Calculated properties

reaction CHCHCCC* → CHCHC* + C2* on Al/Cu-terminated η2-CuAl(001) (axes b < c < a)
functional: RPBE//rev-vdW-DF2
remark: not checked against measurements
surface reaction energy ΔE, each adsorbate in its own cell: 1.02 eV

*CH3CH2I → *C2H5 + *I on Rh(111) predosed with iodine to 5.0 atoms nm⁻², supercell area of 1.01 nm²
functional: RPBE//rev-vdW-DF2
remark: not checked against measurements
surface reaction energy ΔE, each adsorbate in its own cell: 0.15 eV

the reaction MoO2I* → MoOI* + O* on Mo(110) precovered with 6.2 O per nm², 1.12 nm² cell
functional: r2SCAN+rVV10//rev-vdW-DF2
remark: this method puts whole depositions too far uphill; the layer rearranges into a higher form than its reference, and a lower one may exist
surface reaction energy ΔE, each adsorbate in its own cell: -0.65 eV

SiCl2F(a) → SiClF(a) + Cl(a) on CoSi2(110)-Co/Si
functional: rev-vdW-DF2
remark: not checked against measurements
surface reaction energy ΔE, each adsorbate in its own cell: 0.05 eV

surface reaction Al(CH3)3Cl* + ZrCl3* → Al(CH3)2Cl* + Zr(CH3)Cl3* on an Al-terminated (110) slab of D0_23 ZrAl3
functional: RPBE//rev-vdW-DF2
remark: this method puts whole depositions too far uphill
surface reaction energy ΔE, each adsorbate in its own cell: -0.74 eV

the reaction NH3* + Cl* → NH2* + HCl* on Si/Ti-terminated Ti5Si3(0001)
functional: optB88-vdW//rev-vdW-DF2
remark: not checked against measurements; the program warned about an electronic state
surface reaction energy ΔE, each adsorbate in its own cell: 2.03 eV

reaction NiCp(NO)* → Ni(cyclo[CCHCHCHCH])(NO)* + H* on Ni/Si-terminated NiSi(010) (axes b < a < c)
functional: optB88-vdW//rev-vdW-DF2
remark: this method puts whole depositions too far uphill; an adsorbate's ring lies on the surface, and has nearly left its metal
surface reaction energy ΔE, each adsorbate in its own cell: -0.07 eV

ZrBr2* + H* → ZrBr* + HBr* on the Si-terminated (021) surface of ZrSi2, indexed with axes c < a < b
functional: rev-vdW-DF2
remark: this method puts whole depositions too far uphill
surface reaction energy ΔE, each adsorbate in its own cell: 2.07 eV

clean (100) surface of nickel, etch step ClF3(g) → Cl (on 4 Ni) + 3 F (each on 2 Ni) (ClF3 breaking its Cl-F bond), 0.96 nm² supercell
functional: r2SCAN+rVV10
remark: not checked against measurements
reaction energy from the separated reactants to the product: -11.60 eV

Si0.5Ge0.5(100)-(2×1), with one H on each dimer atom, etch step (*Si)Ge(OH)3 + H2O(g) → *SiH + Ge(OH)4(g) (H2O breaking the last Ge-Si back bond; once the site has reacted with 2 H2O), at the Ge that starts bonded to O at 1.78, O at 1.79, O at 1.80 and Si at 2.39 Å, whose 2.39 Å bond breaks, 1.22 nm² cell
functional: RPBE//r2SCAN+rVV10
remark: not checked against measurements; may include the relief of strain in an etched pit; one random arrangement of the alloy
relative energy of the separated products (separated reactants = 0): -0.67 eV
reaction energy ΔEr (free reactants to adsorbed products, desorption excluded): -0.35 eV
desorption energy E_des of the volatile product: -0.32 eV

Ni(CH3N(CH2)CH2CH2N(CH3)CH3)Cl2(ad) → NiCl2(ad) + CH3N(CH2)CH2CH2N(CH3)CH3(ad) on Ni2Al3(10-11) (Al-terminated)
functional: RPBE//rev-vdW-DF2
remark: this method puts whole depositions too far uphill
surface reaction energy ΔE, each adsorbate in its own cell: -0.65 eV

loss of one H atom from adsorbed CH3OH to the Ir(111) surface, leaving CH2OH* and H*, at a chlorine precoverage of 7.8 atoms per nm², supercell area of 1.03 nm²
functional: r2SCAN+rVV10//rev-vdW-DF2
remark: not checked against measurements; the layer rearranges into a higher form than its reference, and a lower one may exist; the search may have missed a lower arrangement of the layer
surface reaction energy ΔE, each adsorbate in its own cell: 0.58 eV